An antimony substitutional complexed with a zinc substitutional in c-silicon (lowest-energy configuration for each charge state) was studied in r²SCAN, where its lowest eigenvalue of the elastic dipole tensor in charge state 0 (positive for lattice expansion) equals 3.4 eV, its middle principal value of the elastic dipole tensor Pij at q = 0 (positive = expands the crystal) equals 9.6 eV and its P1 in the 0 charge state (elastic dipole principal values ordered P1 ≥ P2 ≥ P3, positive for dilatation of the crystal) equals 10.5 eV.
the step from cyclo[C(O)CCH2CHCCCH2CH2]* and O* (initial state) to cyclo[C(O)CCHCHCCCH2CH2]* and OH* (final state) on the Ir(100) facet was studied in optB88-vdW//rev-vdW-DF2 (remark: not checked against measurements), where its reaction energy at infinite separation of the adsorbed species equals -0.08 eV.
Within HSE06, O_i near the Al2O3/Al0.25Ga0.75N(0001) interface (0.9 Å into the amorphous Al2O3 from interface 1, the Ga face, (0001), of Al0.25Ga0.75N against Al2O3, bonded to 3 Al at charge +1, bonded to 3 Al at charge -2) (remark: one site in one model) is found to have a total spin magnetisation in charge state -1 of 1 Bohr magnetons, a shortest bond length of the O atom, to Al, charge state -1 of 1.798 Å, an atomic charge of O in the intrinsic atomic orbital basis, charge state -1 of -0.72 e and a max. Hirshfeld spin per atom (O, q = -1) of 0.55 Bohr magnetons.
Within RPBE on rescaled rev-vdW-DF2 geometries, a single As-for-Ti substitution 1.1 Å under the mixed Si–Ti termination of Ti5Si3(0001) (As moves off-site on relaxation) (remark: the same calculation in rev-vdW-DF2 missed its lab check on pure metals) is found to have a reaction energy of As-for-Ti substitution by AsH3 gas, with 3/2 H2(g) and solid Ti as by-products of 1.18 eV and an energy of segregation from the corresponding site 3.8 Å deep to this site (negative if favorable) of -0.80 eV.
the aqueous cleavage of the Si-Si bond of Si(OH)3-SiH2SiH3 (a cluster model of silicon) by water (3 further explicit waters, in pure water, associative path) was studied in ωB97M-V/SMD//B3LYP-D4 (remark: this method missed its lab check; the change with temperature is unreliable), where its ΔG‡ at 80 °C (maximum rise in G from the reactants or any prior minimum) equals 100.2 kJ mol⁻¹, its log10 of the per-bond transition state theory rate in s⁻¹ at 80 °C in pure H2O equals -2.0, its ΔG‡ at 160 °C (maximum rise in G from the reactants or any prior minimum) equals 115.0 kJ mol⁻¹ and its log10 of the per-bond transition state theory rate in s⁻¹ at 160 °C in pure H2O equals -0.9.
nitrogen substituting for oxygen in amorphous InGaZnO4 (at an O site originally bonded to Ga at 1.92 Å, Zn at 2.00 Å, Ga at 2.11 Å, In at 2.25 Å, Fermi level at the conduction band minimum, against ½N2 and ½O2) was studied in HSE06 (remark: a learned potential made the glass; not checked against measurements, and a related check on crystals missed; one site in one model; includes a lasting rearrangement of the glass), where its energy required to form the defect in charge state -1 equals 3.58 eV.
Within BEEF-vdW on rev-vdW-DF2 geometries, an ordered monolayer of the silanetriol C18H40O3Si (O-H* + R-Si(OH)3 → O-Si(OH)2R* + H2O, R = octadecyl) on hydroxylated monoclinic-phase HfO2 (-111) bearing 2.3/nm² terminal OH and 2.3/nm² bridging OH (remark: not checked against measurements; the silanes aren't cross-linked; a small difference, which magnifies errors; at one density or more, protons moved, so the layer isn't quite the equation's product; at one density or more, includes a rearrangement of the surface) is found to have a differential reaction energy per molecule from 2.29 to 4.58 molecules/nm² (negative = favorable) of -0.2 eV.
the decomposition of surface-bound CH3C(CH2)(CH3)NH2 to surface-bound CH3C(CH)(CH3)NH2 and hydrogen adatom on W(110) was studied in harmonic transition-state theory on rev-vdW-DF2 (remark: this method missed its lab check on barriers), where its log10(kf/s⁻¹) at 200 °C equals 9.3, its log10(kf/s⁻¹) at 300 °C equals 10.0, its log10(kf/s⁻¹) at 400 °C equals 10.5 and its log10 of the reverse rate coefficient in s⁻¹ per surface site at 300 °C, for unit coverages of the reacting species equals 2.5.
Within HSE06, a lithium-for-gallium substitution complexed with a nitrogen-for-oxygen substitution in beta-gallium oxide (charge +2, spin 1/2, on the Ga site with 4 O at a mean 1.84 Å and the O site with 3 Ga at a mean 1.87 Å, about C1 symmetry, nucleus: Ga with 3 O at 1.80 to 1.86 Å and 1 N at 2.06 Å, 2.06 Å from the atom with the most spin) (remark: the isotropic part lacks core polarization) is found to have a ⁶⁹Ga principal hyperfine coupling constant (smallest in magnitude) of -5.19 MHz, a ⁶⁹Ga principal hyperfine coupling constant (second largest in magnitude) of -12.0 MHz and a ⁶⁹Ga A-tensor eigenvalue of largest magnitude of 14.1 MHz.
an MFM capacitor at 0 V (ferroelectric: tetragonal P4mm PbTiO3 (001), both electrodes: Al (001)) (16 cation planes thick, ending in TiO2 below and PbO above, fcc Al strained to fit the film, abrupt single-domain model) was studied in r2SCAN+rVV10 (remark: not checked against measurements; an electrode reconstructed), where its [E(P↑) − E(P↓)]/A equals -0.63 J/m².
(CH3)2NNH2(ads) → CH3N(CH2)NH2(ads) + H(ads) on chd-precovered (1.9 nm⁻²) Ru(0001) (1.59 nm² cell, chd: 1,3-cyclohexadiene) was studied in optB88-vdW//rev-vdW-DF2 (remark: the same calculation in rev-vdW-DF2 missed its lab check on clean surfaces' barriers; any barrier to entering the layer is left out), where its transition-state energy relative to the gas-phase reactant equals -0.75 eV.
Within HSE06, B on N's site next to O on N's site in h-BN (P63/mmc) (at the measured lattice, charge 0, spin 1/2, about C1 symmetry, nucleus: B with 1 N at 1.42 Å, 1 O at 1.53 Å and 1 B at 1.55 Å, 1.55 Å from the atom with the most spin) is found to have a ¹¹B quadrupolar coupling constant CQ of -4.61 MHz, an electric field gradient asymmetry parameter of 0.52, a Voronoi atomic spin population ρ of 0.157 electrons, a local s-channel spin population (PAW-sphere projection) of 0.001 electrons and a net p-electron spin within the atom's projector augmented-wave sphere of 0.067 electrons.
An aluminum-for-germanium substitution complexed with a fluorine-for-oxygen substitution in alpha-quartz germanium dioxide (P3_121) (charge +1, spin 1/2, about C1 symmetry, nucleus: O with 1 Al at 1.68 Å and 1 Ge at 1.73 Å, 2.77 Å from the atom with the most spin) was studied in r2SCAN on HSE06 geometries (remark: HSE06, which gave the structure, may spread the hole too far; in a test radical the isotropic part was over 25% off the all-electron value), where its a_iso(¹⁷O) equals -9.96 MHz and its ¹⁷O anisotropic hfi parameter (A∥ − a)/2 equals -17.0 MHz.
O loss from WOF* to give WF* and O* on the Si-terminated (112) facet of tetragonal-phase WSi2 already covered by 9.6 O adatoms per nm² (1.24 nm² of surface per periodic cell) was studied in RPBE//rev-vdW-DF2 (remark: the surface itself rearranges; the layer rearranges into a higher form than its reference, and a lower one may exist; the layer has a lower arrangement that the search missed; the barrier may be too high, as the path starts above the reactants' lowest state; the saddle has no imaginary mode on a rigid slab; the search may have missed a lower arrangement of the layer; may include a further rebuilding of the surface; the barrier may be too low, as DFT didn't follow the whole path), where its barrier height from the adsorbed reactant to the transition state equals 2.02 eV.
Within HSE06-D3(BJ) on r2SCAN+rVV10 geometries, monolayer H-MoTe2 on a polar monolayer of CuBiP2S6 (√3×√3 on 1×1 cells, rotated by 30°, the polar layer strained to fit, the polar layer's dipole towards H-MoTe2, which lies on its side with the Cu) (remark: not checked against measurements) is found to have a change in electrostatic potential from the vacuum below to the vacuum above of 0.342 V.
Within HSE06, a bismuth-for-zinc substitution in cubic zinc telluride is found to have an emission bandwidth at room temperature for hole capture by a center of charge 0 of 0.38 eV.
Within ωB97X-D3(BJ), the gas-phase protolysis MoOCl2F2 + HF → MoOClF3 + HCl is found to have a R_Mo–Cl (reacting bond in reactant 1) of 2.26 Å, a BO_Mayer(Mo–Cl) of the reacting bond in reactant 1 of 1.05, a Mo partial charge in the first reactant (Hirshfeld scheme) of 0.96 e, a H–F bond length (reacting bond, second reactant) of 0.93 Å and a Mayer bond order of the reacting H-F bond in the second reactant of 0.97.
diffusion of the substitutional Ag–Ni-vacancy pair along the Σ3 (111)[1-10] STGB of CsCl-type NiAl was studied in GGA-PBEsol (remark: not checked against measurements), where its segregation energy referenced to the identical defect in bulk NiAl (negative values favor segregation) equals -0.87 eV.
The reaction O-H* + Ti(NMe2)4 → O-Ti(NMe2)3* + HNMe2 (first ligand exchange) on GaN(0001), with OH on three in four of the top Ga atoms and H2O on the rest (cell cross-section 1.05 nm² parallel to the surface) was studied in RPBE//r2SCAN+rVV10 (remark: not checked against measurements; other bonds change too; the polar slab has an unscreened field), where its energy of the separated products relative to the separated reactants equals -0.59 eV and its product-complex energy relative to the separated reactants (products adsorbed, not yet desorbed) equals 1.07 eV.
One impact of a neutral 15 eV Ar atom on a-SiO2 surface with 4.1 Si-CH3 moieties per nm² (incident along the normal, on a line that passes 0.98 Å from H 1.2 Å above the top and 1.54 Å from H 1.4 Å above the top, slab at 0 K, at the moment of the greatest force on the projectile) was studied in RPBE on r2SCAN geometries (remark: not checked against measurements; one trajectory, not a mean; a learned potential made the glass), where its potential energy referenced to the undisturbed surface and a distant projectile equals 6.03 eV.
The reaction Br(g) → Br(surface) on Ag(111) surface carrying 10.4 adsorbed bromine atoms per nm², with no termination before adsorption (simulation cell with a 0.86 nm² cross-section parallel to the surface) was studied in RPBE//r2SCAN+rVV10 (remark: r2SCAN+rVV10 missed its lab check; a rebuilt layer, which a real surface needn't reach), where its average reaction energy from zero to this coverage equals -1.92 eV.
RP Ca5Ti4O13 (fully optimized at 0 GPa) was studied in r2SCAN+rVV10 (remark: not checked against measurements), where its energy difference from 4 perovskite CaTiO3 + 1 rock-salt CaO equals 134.8 meV per formula unit.
Within LAK with a full core hole on r2SCAN geometries, an O atom (neighbours Ga at 1.84 Å (which has 4 O), Ga at 1.86 Å (4 O), Zn at 1.91 Å (4 O)) in gallium zinc oxide (amorphous, 2 Ga per 1 Zn) (quenched structure 1, no defects, broadening of 1 eV, energy axis shifted so the ZnO peak matches experiment) (remark: such values missed their lab check; a learned potential made the glass) is found to have a X-ray absorption onset E_onset at the O K edge (0.25 Mb criterion) of 532.91 eV, a centroid energy of the O K-edge absorption spectrum between 528 and 548 eV of 538.54 eV and a position of the only O K-edge absorption peak of 536.1 eV.
Within r2SCAN+rVV10, a top La atom (originally bonded to 9 F) carrying 3 NH2 (the surface has 3 F fewer) on LaF3 (0001) (simulation cell with a 1.33 nm² cross-section parallel to the surface) (remark: a state may be metastable) is found to have a Bader partial charge on the lanthanum atom of 2.30 e, a combined Bader charge of the ligands of -2.08 e, a Δz(La), outward positive of 0.08 Å, a shortest lanthanum–surface bond length of 2.47 Å and a number of remaining La–surface bonds of 6.